First-principles data

HSE06+D3 run on Pb4H6Cl10Si4 (P-1) finished: calculated smallest direct gap = 3.203 eV
r²SCAN+rVV10 run on GeSi6C3 (R3m), at 3 GPa (remark: doubtful: the cell's symmetry or starting geometry may have kept it from a lower structure) finished: volume = 13.5 Å³ per atom
PBEsol run on AgAlBaF6 (P312, No. 149), at a pressure of 6 GPa finished: median energy of the optical transitions = 13.33 eV
PET-OMat-S (machine-learned potential) run on Ta3W2CN4 (P3m1) finished: lowest optical phonon at the zone centre (negative if imaginary) = 72.55 cm⁻¹
N12 run on Al4RhRu2 (R-3m, No. 166) (remark: doubtful: the cell isn't fully relaxed) finished: density of states within about 0.2 eV of the Fermi level = 0.406 states/eV per atom
MS-B86bl run on Ga4As3N (Pm-3m) finished: calculated band gap = 0.00 eV
AM05 run on BaCl6Te (C2, No. 5) finished: calculated smallest direct gap = 2.168 eV
r²SCAN+rVV10 run on Hf2FePtSb2 (I-42d), -2.4% biaxial strain in the (001) plane finished: volume = 19.1 Å³ per atom
PBEsol run on I3Pu, isolated sheet finished: net moment = 1.25 μB per atom
r2SCAN run on PbGe3O8 (C2/m), -0.8% uniaxial strain along [010] finished: volume = 10.4 Å³ per atom
r2SCAN run on CSi7Sn8 (R3m, No. 160), at a pressure of 1 GPa finished: change in volume = -1.474 %
SCAN run on Sc3CoPt2 (P4/mmm) finished: net moment = 0.15 μB per atom